DFT results

formula & case & functional & remark & result \\
\hline
single gas-phase pair of neutral B and Mo atoms & different orbitals for different spins, lowest state found & scalar-relativistic CCSD(T) & unlike r2SCAN's & difference between the numbers of majority- and minority-spin electrons at 0.9 Å 1; difference between the numbers of majority- and minority-spin electrons at 1.2 Å 1; difference between the numbers of majority- and minority-spin electrons at 1.6 Å 1 \\
H transfer to the surface, AlH$_2$(N(CH$_3$)$_3$)* → AlH(N(CH$_3$)$_3$)* + H*, on Al/Rh-terminated RhAl(110) & - & harmonic transition-state theory on r²SCAN+rVV10//rev-vdW-DF2 & the same calculation in rev-vdW-DF2 missed its lab check on barriers & log10(k$_f$/s⁻¹) at 200 °C 12.6; log10(k$_f$/s⁻¹) at 300 °C 12.7; log10(k$_f$/s⁻¹) at 400 °C 12.8; log10 k$_b$ (s⁻¹ per site, unit coverages) at 300 °C 10.4 \\
a-InGaZnO (In:Ga:Zn = 2:1:2) & O atom (neighbours Ga at 1.87 Å (which has 5 O), Zn at 1.97 Å (4 O), In at 2.23 Å (5 O), In at 2.31 Å (6 O); 2.96 Å from the defect) at an O vacancy (charge 0; the missing O was bonded to 2 In and 2 Zn; nearest metals Zn at 1.6 Å, Zn at 1.7 Å, In at 1.9 Å, In at 2.6 Å and Ga at 3.4 Å), broadened by 1 eV, energy scale aligned to the experimental peak of ZnO & r²SCAN with half a core hole & not checked against measurements; a learned potential made the glass & O K-edge absorption cross section at the 1st of 3 peaks 0.92 Mb; σ$_{peak}$ (O K-edge, 2nd of 3 peaks) 1.28 Mb; maximum cross-section of the 3rd of 3 peaks in the O K-edge absorption spectrum 0.40 Mb \\
gaseous RuF2Cl2 & name: dichlorodifluororuthenium & ωB97M-V without VV10//ωB97X-D3(BJ) & not checked against measurements; a ground state's spin is unsure & mean static electronic polarizability ⟨α⟩ 10.3 Å3 \\
[Hg(H$_2$O)$_6$]²⁺(aq) + NH$_2$OH(aq) ⇌ [Hg(NH$_2$OH)(H$_2$O)$_5$]²⁺(aq) + H$_2$O & ligand, in any protonation state: hydroxylamine & r²SCAN-D4/SMD//B3LYP-D4 with 12 explicit outer waters & the same calculation in ωB97M-V/SMD missed its lab check; the method's mean absolute error on like measurements is 1.9 log units & common logarithm of the equilibrium binding constant at 25 °C 6.6 \\
Ir(CH3C(O)CHC(CH2)O) adsorbed on Si-terminated IrSi(011) (axes b < a < c) & - & optB88-vdW//rev-vdW-DF2 & the same calculation in rev-vdW-DF2 missed its lab check & energy of formation from Ir(s), CH$_4$(g), H$_2$O(g) and H$_2$(g) 4.69 eV \\
gas-phase dissociative electron attachment e⁻ + MoCl2(NCMe) → MoCl(NCMe) + Cl⁻ & NCMe: acetonitrile & CCSD(T)//ωB97X-D3(BJ) & not checked against measurements; some of this molecule's thresholds have a large triples correction; a ground state's spin is unsure & 0 K thermochemical threshold energy 0.70 eV \\
surface reaction cyclo[CH$_2$CH$_2$CH$_2$CH$_2$CHCH](ads) → cyclo[CH$_2$CH$_2$CH$_2$CHCHCH](ads) + H(ads) on Ir(111) & - & optB88-vdW//rev-vdW-DF2 & not checked against measurements & ΔE$_{rxn}$ (species adsorbed separately) -0.54 eV \\